Calculated properties

## Ba₂HfZrSi₂O₁₀ in P-1
DFT-HSE06 results
calculated bandgap energy: 5.80 eV

## Ga₃AlN₃As in Pm
HISS+SOC results
remark: doubtful
calculated bandgap energy: 0.38 eV

## Ga₅N₂AsSb₂ in Cm
DFT-r2SCAN results
remark: without LO-TO splitting
maximum zone-center phonon frequency (no LO-TO splitting): 591 cm⁻¹

## Mn₄SSeTe₂ in R3m
PET-OMat-S (machine-learned potential) results
formation energy from the elements: -0.23 eV atom⁻¹

## PCl₂Br in P1, lattice fixed to that of AsCl₂Br
r2SCAN+D3(BJ) results
remark: without LO-TO splitting
maximum zone-center phonon frequency (no LO-TO splitting): 463 cm⁻¹

## ZnGa₂SiN₄ in Pmm2
DFT-HSE06 results
calculated bandgap energy: 2.41 eV

## Si₄GeSn₃ in Amm2
DFT-r2SCAN results
cell length a: 4.175 Å
lattice constant b: 8.250 Å
c-axis length: 11.88 Å
mass density: 4.392 g/cm³
mean NN distance: 2.484 Å

## TlCl2Br in Cm
SevenNet-l3i5+D3(BJ) (machine-learned potential) results
remark: without LO-TO splitting
maximum zone-center phonon frequency (no LO-TO splitting): 226 cm⁻¹

## PdNi in R-3m
DFT-r2SCAN results
atomic volume: 13.1 A^3/atom

## NaRbBi2Se4 in C2
DFT-r2SCAN results
Se-site bond length averaged over the 5 nearest neighbours: 3.106 Å

## NiAs-type PtSn in P6₃/mmc
DFT-HSE06 results
remark: without LO-TO splitting
maximum zone-center phonon frequency (no LO-TO splitting): 192 cm⁻¹

## Al₅P₂AsN₂ in I-4m2
DD-PBE0 results
calculated direct gap E_g,dir: 2.548 eV

## RhNiSi₄ in R-3m
DFT-r2SCAN results
formation energy from the elements: -0.43 eV atom⁻¹

## Sc₃Pt₂ in P-3m1
DFT-HSE06 results
C33: 175.7 GPa
C44: 60.14 GPa
Poisson's ratio (Voigt–Reuss–Hill average): 0.321
v_L (polycrystal): 4.577 km s⁻¹
isotropic aggregate V_S: 2.348 km s⁻¹
Debye temperature from elastic wave velocities: 286.9 K

## Ta₂Fe₃Ni in R-3m
EAM (force field) results
C44: 84.33 GPa
Poisson's ratio (Voigt–Reuss–Hill average): 0.319
v_L (polycrystal): 5.102 km s⁻¹
isotropic aggregate V_S: 2.631 km s⁻¹
Debye temperature from elastic wave velocities: 373.4 K

## HfSiC2 in Pmc21, -3.6% biaxial strain in the (001) plane, other dimensions held
BLYP results
strain energy per atom: 46.10 meV/atom
⟨σ_∥⟩ (tension positive): -16.50 GPa

## CsRb2Ir3Te6 in Cm
DFT-r2SCAN results
remark: without LO-TO splitting
maximum zone-center phonon frequency (no LO-TO splitting): 176 cm⁻¹

## Co₂Ge₂Si in P-3m1
DFT-PBEsol results
bulk resistivity at room temperature: 45.1 micro-ohm cm

## HgSc₄As₄Se in R3m, uniaxial strain ∥ [11-20]: +1.5%
DFT-PBEsol results
frequency of the lowest Γ-point optical mode (negative values denote imaginary frequencies): 11.52 cm⁻¹

## Hf₂Ti₂As in P-3m1
MACE-MPA-0 (machine-learned potential) results
remark: without LO-TO splitting
maximum zone-center phonon frequency (no LO-TO splitting): 209 cm⁻¹

## YNiB₂ in Amm2, under 6 GPa pressure
DFT-r2SCAN results
cell length a: 3.747 Å
lattice constant b: 4.747 Å
c-axis length: 5.877 Å
mass density: 5.376 g/cm³
mean NN distance: 1.947 Å
shortest Y–neighbor distance in the first coordination shell: 2.680 Å

## Ga₄Se₃S₅ in P1, -2.4% biaxial strain parallel to (001)
DFT-r2SCAN results
low-frequency dielectric constant: 9.4

## Pt₂CdCu in P4/mmm
PBEsol+SOC results
electronic density of states near the Fermi level (within about 0.2 eV): 0.466 states/eV per atom
Fermi-surface average of v_F: 6.166 10⁵ m/s

## Cu2CdPbSTe3 in Cm
DFT-HSE06 results
formation energy from the elements: -0.30 eV atom⁻¹

## TeSbI in P2₁/m
HSE06+D3(BJ) results
calculated bandgap energy: 1.31 eV
measured: TeSbI (phase not stated): optical gap = 1.28 eV (in the basal plane, E perpendicular to c)

## SiAsS in P-1
HSE06+D3 results
calculated direct gap E_g,dir: 2.653 eV

## MgZrP₂ in R-3m
DFT-PBEsol results
Debye temperature from elastic wave velocities: 445.1 K

## BaSr₂Ga₄O₉ in R32
DFT-PBEsol results
average electron effective mass: 0.25 m_0

## Bi2Te2Se in Immm
DFT (LDA) results
frequency of the lowest Γ-point optical mode (negative values denote imaginary frequencies): -30.18 cm⁻¹

## SrAuLiSi₂ in I-4m2
DFT-PBEsol results
remark: without LO-TO splitting
maximum zone-center phonon frequency (no LO-TO splitting): 403 cm⁻¹

## Ba₃SeO₆ in R-3
DFT-PBEsol results
formation energy from the elements: -2.14 eV atom⁻¹

## InBNP in P3m1, under 10 GPa pressure
vdW-DF-cx results
atomic volume: 12.9 A^3/atom